| Formula | Space group | Functional | Result |
|---|---|---|---|
| tetragonal Mg<sub>2</sub>La<sub>2</sub>Sb<sub>2</sub>O | I4/mmm | r²SCAN+D3(BJ)-ATM | enthalpy of formation -1.56 eV per atom |
| tetragonal Mn<sub>2</sub>FeSi | I4/mmm | MGGAC | calculated bandgap energy 0.00 eV |